At the TASK level, an O vacancy near the interface of monoclinic HfO2(001) on amorphous SiO2 (0.6 Å into the amorphous SiO2 from interface 2, at a site bonded to 1 Hf + 1 Si) (remark: one site in one model; shallow levels aren't counted) shows a lowest-energy charge state with the Fermi level at the valence-band maximum of monoclinic HfO2 of 2 e and a lowest-energy charge state with E_F at the CBM of monoclinic HfO2 of -2 e.